Electrons in KMgBi (P4/nmm) was studied in HSE06 with spin–orbit coupling, where its Seebeck coefficient S at T = 600 K and doping concentration 1e+18 cm⁻³ equals -252 μV K⁻¹ and its Seebeck coefficient S at T = 600 K and doping concentration 1e+19 cm⁻³ equals -103 μV K⁻¹.